| Compound | Space group | Case | Method | Remark | E_surf [J/m2] |
|---|---|---|---|---|---|
| Mg2Zn3Al2(100) | C2/m | 9.1 Å thick layer | HSE06 | doubtful: it includes the strain energy of another functional's geometry | 0.75 |
| InGeGaTe3(11-20) | P3m1 | 4.2 Å thick layer | PBEsol | - | 0.20 |
| PtAg2Cu4(11-20) | R3m | 4.1 Å thick layer | MACE-MPA-0 (machine-learned potential) | - | 1.27 |
| Fe3Pt4Ni2(100) | C2/m | 15.7 Å thick layer | EAM (force field) | - | 2.60 |
| BaPdP(11-20) | P6_3/mmc | 10.4 Å thick layer | MACE-MPA-0 (machine-learned potential) | - | 0.80 |
| Sn6S2SeTe3(010) | C2/m | 6.4 Å thick layer | SevenNet-0 (machine-learned potential) | - | 0.31 |
| Ba2CdZnO2S2(11-20) | P3m1 | 8.2 Å thick layer | HSE06 | - | 0.47 |
| ZnO | Pbca | (001) surface, 8.4 Å film | HSEsol | doubtful: it includes the strain energy of another functional's geometry | 1.20 |
| LaCu2Zn4(101) | I4/mmm | 8.0 Å thick layer | PBEsol | - | 1.46 |
| YPt2Al | R-3m | (11-20) surface, 8.7 Å film | rev-vdW-DF2 | doubtful: it includes the strain energy of another functional's geometry | 1.60 |
| Mg4Cu5Zn | P4/mmm | (110) surface, 6.5 Å film | PBEsol | - | 1.14 |
| Pt6AuCu5(010) | Immm | 10.9 Å thick layer | HSE06 | doubtful: it includes the strain energy of another functional's geometry | 1.93 |
| LaPtPdGa2(100) | P4/nmm | 4.3 Å thick layer | mBEEF | doubtful: it includes the strain energy of another functional's geometry | 1.10 |
| MgZrPdAg | F-43m | (110) surface, 4.6 Å film | r2SCAN+SOC | - | 1.31 |
| PtIn2(101) | I4/mcm | 4.2 Å thick layer | AM05 | doubtful: it includes the strain energy of another functional's geometry | 0.97 |
| ScPtGe(001) | Pnma | 3.7 Å thick layer | WC | doubtful: it includes the strain energy of another functional's geometry | 1.74 |
| AuAsTe(100) | C2/m | 11.8 Å thick layer | MS0 | doubtful: it includes the strain energy of another functional's geometry | 0.27 |
| Pt4CuAl3(100) | Fmmm | 9.9 Å thick layer | EAM (force field) | - | 1.87 |
| ScNi2Ge2 | I4/mmm | (100) surface, 5.8 Å film | PBEsol | - | 1.78 |
| SrPtAl2(11-20) | R-3m | 4.3 Å thick layer | r2SCAN | - | 1.06 |
| SrMgZn2Ge2(11-20) | P-3m1 | 8.6 Å thick layer | LDA | doubtful: it includes the strain energy of another functional's geometry | 0.90 |
| Ta2VC2 | R-3m | (11-20) surface, 6.1 Å film | PET-OMAD-S (machine-learned potential) | - | 3.52 |
| Y2ZnIn(110) | Fm-3m | 5.1 Å thick layer | LDA | doubtful: it includes the strain energy of another functional's geometry | 1.24 |
| La2PdCuGe2 | P-6m2 | (11-20) surface, 4.3 Å film | HSE06 | doubtful: it includes the strain energy of another functional's geometry | 1.20 |